First-principles data

- CuSb3Ti2 (P-4m2, tetragonal): r²SCAN+rVV10 width of the hyperbolic range of photon energy 0.00 eV, chroma C* 4, lightness L* 75, redness a* 0.00, yellowness b* -4, least plasma energy over polarisations 1.77 eV
- Ta8Ir (I4/mmm): r²SCAN+rVV10 width of the hyperbolic range of photon energy 0.00 eV, chroma C* 5, lightness L* 81, redness a* 1, yellowness b* 5, least plasma energy over polarisations 4.48 eV
- B2CaNiRu (C2/c, monoclinic): DFT (r2SCAN) width of the hyperbolic range of photon energy 0.00 eV, chroma C* 7, lightness L* 75, redness a* -1, yellowness b* 7, least plasma energy over polarisations 2.51 eV
- C4HfTi5 (C2/m, monoclinic): DFT (r2SCAN) width of the hyperbolic range of photon energy 0.00 eV, chroma C* 2, lightness L* 72, redness a* -1, yellowness b* 2, least plasma energy over polarisations 1.77 eV
- Al7Au3Ho (R-3c, rhombohedral): DFT (r2SCAN) width of the hyperbolic range of photon energy 0.00 eV, chroma C* 0.0, lightness L* 81, redness a* 0.00, yellowness b* 0.0, least plasma energy over polarisations 2.40 eV
- Ga2Mg (P6/mmm, hexagonal): DFT (r2SCAN) width of the hyperbolic range of photon energy 0.00 eV, chroma C* 3, lightness L* 95, redness a* 1, yellowness b* 3, least plasma energy over polarisations 9.62 eV
- CuMn2Te4 (Fd-3m): DFT (r2SCAN) width of the hyperbolic range of photon energy 0.00 eV, chroma C* 9, lightness L* 65, redness a* 9, yellowness b* -2, least plasma energy over polarisations 3.16 eV
- GaHf3N (Cmcm, orthorhombic): r²SCAN+rVV10 width of the hyperbolic range of photon energy 0.00 eV, chroma C* 4, lightness L* 75, redness a* -1, yellowness b* 4, least plasma energy over polarisations 2.43 eV
- Nb6Ni16Si7 (Fm-3m, cubic): DFT (r2SCAN) width of the hyperbolic range of photon energy 0.00 eV, chroma C* 2, lightness L* 80, redness a* 1, yellowness b* 2, least plasma energy over polarisations 1.78 eV
- GePd8 (I4/mmm, tetragonal): r²SCAN+rVV10 width of the hyperbolic range of photon energy 0.00 eV, chroma C* 5, lightness L* 85, redness a* -1, yellowness b* 5, least plasma energy over polarisations 5.17 eV
- CCo3Sc (Pm-3m, cubic): DFT (r2SCAN) width of the hyperbolic range of photon energy 0.00 eV, chroma C* 4, lightness L* 75, redness a* 3, yellowness b* 2, least plasma energy over polarisations 3.31 eV
- N9ScTi9 (P-1, triclinic): DFT (r2SCAN) width of the hyperbolic range of photon energy 0.00 eV, chroma C* 11, lightness L* 83, redness a* -1, yellowness b* 11, least plasma energy over polarisations 2.80 eV
- AlN3Ti4 MAX phase: DFT (r2SCAN) width of the hyperbolic range of photon energy 0.00 eV, chroma C* 10, lightness L* 84, redness a* -1, yellowness b* 10, least plasma energy over polarisations 1.66 eV
- SiW2 (I4/mcm, tetragonal): DFT (r2SCAN) width of the hyperbolic range of photon energy 0.00 eV, chroma C* 0.0, lightness L* 77, redness a* 0.00, yellowness b* 0.0, least plasma energy over polarisations 4.81 eV
- lautite (AsCuS): r²SCAN+rVV10 width of the hyperbolic range of photon energy 0.00 eV, chroma C* 3, lightness L* 68, redness a* -3, yellowness b* -1, share of sunlight that a flat surface absorbs 63 %
- La2OY2 (P4/mmm, tetragonal): r²SCAN+rVV10 width of the hyperbolic range of photon energy 0.00 eV, chroma C* 4, lightness L* 83, redness a* -2, yellowness b* 4, least plasma energy over polarisations 3.80 eV